When monoclinic IrMn in C2/m, monoclinic is calculated with GGA-PBEsol, the d$_{min}$(Ir–first shell) is 2.603 angstrom and the maximum distance from Ir to its first-shell neighbors is 2.683 angstrom.
When Ti3IrSi4 in Pm is calculated with r²SCAN, the d$_{min}$(Ir–first shell) is 2.480 angstrom and the maximum distance from Ir to its first-shell neighbors is 2.658 angstrom.
We ran GGA-PBE on TiIr2NiSi4 in Pm and found that its d$_{min}$(Ir–first shell) is 2.319 angstrom and its maximum distance from Ir to its first-shell neighbors is 2.722 angstrom.
When monoclinic TiPtIr$_2$Si$_4$ in Pm, monoclinic is calculated with GGA-PBEsol, the d$_{min}$(Ir–first shell) is 2.362 angstrom and the maximum distance from Ir to its first-shell neighbors is 3.042 angstrom.